Computed values

Calculations on the reaction P=O + H2O → P(OH)-OH of one molecule with one P=O bond in borophosphosilicate glass with three B and two P to 14 Si (modelled as Si28B6P4O75) (at one 1.45 Å bond picked for a low transition state, with the attacked P bonded to 4 O, and the double bond's O to 1 P) with r2SCAN on r2SCAN+rVV10 geometries (remark: the same calculation in r2SCAN+rVV10 missed its lab check on reaction energies; the glass is a bond-switching model) yield a reaction energy (from the free gas and the empty glass, negative if favourable) of 0.48 eV. With scalar-relativistic r2SCAN, we obtain for an isolated neutral Kr–La atom pair (lowest electronic state found, the interaction energy over the bare nuclei's repulsion) (remark: not checked against measurements) a screening function (0.35 Å apart) of 0.0939, a screening function (0.4 Å apart) of 0.0734, a screening function (0.45 Å apart) of 0.0586, a screening function (0.5 Å apart) of 0.0480, a screening function (0.6 Å apart) of 0.0334 and a screening function (0.7 Å apart) of 0.0231. Calculations on polar orthorhombic (Pca21) ZrO2 (stress-free) with r²SCAN (remark: not checked against measurements) yield a Hill bulk modulus of 206 GPa and a Hill shear modulus of 107 GPa. With optB88-vdW//rev-vdW-DF2, we obtain for breakdown of CH$_3$C(O)CHC(CH$_2$)O already adsorbed on copper (111) into CH$_3$C(CH)O* and CH$_2$CO* (remark: not checked against measurements) a reaction energy (each species adsorbed separately) of 1.31 eV. Calculations on a recoiling O atom in HfO$_2$ (hafnium dioxide) (monoclinic baddeleyite structure, axes a < b < c, β = 99°, bonded to 4 Hf, 192-atom cell at 0 K, kicked along [-1 0.34 0.28], 20° from pointing at a bonded neighbour, on a line that passes 0.7 Å from the Hf atom 2.0 Å ahead) with r2SCAN molecular dynamics (remark: the pseudopotentials are a few % off in the closest collision) yield a greatest kinetic energy of any other atom (after a recoil of 27.1 eV) of 3.9 eV and a greatest kinetic energy of any other atom (after a recoil of 29.7 eV) of 4.3 eV. With transition-state theory on r2SCAN+rVV10, we obtain for the reaction O-H* + Ru(tmm)(CO)3 → O-Ru(CO)3(tmm·H)* (Ru(tmm)(CO)3 = tricarbonyl(trimethylenemethane)ruthenium) at a full inhibitor layer of CF3COOH (bound by CF3COOH + OH* → C2O2F3* + H2O; 3.4 per nm²) on amorphous SiO$_2$ with 4.1×10¹⁴ OH/cm² (1.45 nm² cell, gas at 10 Pa) (remark: not checked against measurements; a higher saddle may lie on the way; from a constrained structure, not a true saddle; one patch of a glass that a learned potential made; the product can fall back, so it assumes a further step that takes 1 s; the slab has a lower form; with estimated vibrations) a log10 of the net rate per site in s⁻¹, ignoring competing reactions (150 °C) of -25.8, a log10 of the net rate per site in s⁻¹, ignoring competing reactions (250 °C) of -23.6 and a log10 of the net rate per site in s⁻¹, ignoring competing reactions (350 °C) of -22.1. With PBEsol on r2SCAN+rVV10 geometries, we obtain for the Al(111)/wz-Al$_{0.67}$Sc$_{0.33}$N(0001)/Al(111) heterostructure under short-circuit conditions (8 cation planes thick, ordered alloy with zigzag chains of the rarer cation, fcc Al strained to fit the film, abrupt single-domain model, with 1/3 O added for each outermost cation at its top interface, polarized away from the top interface) (remark: not checked against measurements; an electrode reconstructed; an electrode reconstructed in the reference capacitor; includes any change in the interface's reconstruction) an energy change from the stoichiometric interface (relative to O2 at 0 K, uncorrected) of -4.16 eV per O added. With binary-encounter-Bethe (BEB) theory on Hartree-Fock orbitals with an ωB97M-V threshold, we obtain for gaseous Ru(CO)2(NH3) (name: amminedicarbonylruthenium) (remark: not checked against measurements; Hartree-Fock's electronic state may differ from DFT's) a total electron-impact ionization cross section at 8 eV of 0.337 Å², a total electron-impact ionization cross section at 10 eV of 1.10 Å², a total electron-impact ionization cross section at 12 eV of 2.15 Å², a total electron-impact ionization cross section at 15 eV of 3.51 Å², a total electron-impact ionization cross section at 20 eV of 6.05 Å² and a total electron-impact ionization cross section at 30 eV of 10.3 Å². Calculations on the reaction RuO3(OH)* + H2 → (RuO3(OH)·H2)* (with its H-H bond parted) on Cu2O(100) with 5.6 bridging OH per nm² (a model of copper's native oxide), carrying the product of O-H* + RuO4 → O-RuO3(OH)* (1.43 nm² cell, gas at 10 Pa) with transition-state theory on rev-vdW-DF2//r2SCAN+rVV10 (remark: not checked against measurements; the precursor's own reaction is doubtful) yield a log10 of the net rate per site in s⁻¹, ignoring competing reactions (150 °C) of -1.7, a log10 of the net rate per site in s⁻¹, ignoring competing reactions (250 °C) of -0.8, a log10 of the net rate per site in s⁻¹, ignoring competing reactions (350 °C) of -0.2 and a log10 of the net rate per site in s⁻¹, ignoring competing reactions (450 °C) of 0.2. Calculations on the 14 O atoms (those within 4 Å of the defect) at an O vacancy holding one H (charge +1; as H on metal; the missing O was bonded to 1 Ga and 3 Zn; nearest metals Ga at 1.8 Å, Zn at 1.9 Å, Zn at 2.9 Å, Zn at 3.1 Å and Ga at 3.3 Å) in amorphous InGaZnO4 (cooled at 3 K/ps) with r²SCAN (remark: not checked against measurements; a learned potential made the glass; includes a lasting rearrangement of the glass; without the cell's charged background, about 0.2 eV higher per unit of positive charge) yield a mean initial-state O 1s binding-energy shift (relative to the same atoms without the defect) of 0.07 eV. Calculations on the gas-phase ion-pair formation e⁻ + GeCl(NMe2)2 → Ge(NMe2)2⁺ + Cl⁻ + e⁻ with r2SCAN-D4//ωB97X-D3(BJ) (remark: not checked against measurements) yield a thermochemical threshold energy at 0 K of 5.97 eV. With PBE0-D3(BJ)//ωB97X-D3(BJ), we obtain for the reaction SnH$_2$Br$_2$(g) + e⁻ → SnH$_2$Br⁺(g) + Br⁻(g) + e⁻ (remark: not checked against measurements) a thermochemical threshold energy at 0 K of 7.77 eV. Calculations on the reaction OH* → H* + O* on Rh(111) with optB88-vdW//rev-vdW-DF2 (remark: the same calculation in rev-vdW-DF2 missed its lab check) yield an activation barrier from the adsorbed reactant of 1.05 eV. With r²SCAN, we obtain for the H-N pair (interstitial H and interstitial N) in Al (aluminium) (Fm$\bar{3}$m) (108-site supercell, 2.30 Å apart, sharing 2 host neighbours, H beside 4 Al, N beside 4 Al) (remark: not checked against measurements) a binding energy (positive if they attract) of 0.176 eV. With r2SCAN + Landauer transport, we obtain for N solute at the Σ5(001) twist GB in bcc Mo (interstitial, 2.01 solute atoms per nm²) (remark: this method missed its lab check on pure metals' clean boundaries; may not be converged) a specific resistance added to the clean boundary's of 0.22 fΩ m², a specific resistance of 1.33 fΩ m², a mean electron reflection probability of 62.3 % and a Landauer conductance per area of 0.4664 ×10¹⁵ S/m². With ωB97M-V//PBE0-D3(BJ), we obtain for the gas-phase reaction ZrCp(OtBu)3 → ZrCp(OH)(OtBu)2 + Me2C=CH2 (remark: not checked against measurements) an activation enthalpy at 298 K (one step) of 249.6 kJ/mol, a Gibbs energy of activation at 298 K and 1 bar (one step) of 252 kJ/mol, a Gibbs energy of activation at 500 K and 1 bar (one step) of 254 kJ/mol and a Gibbs energy of activation at 700 K and 1 bar (one step) of 255 kJ/mol.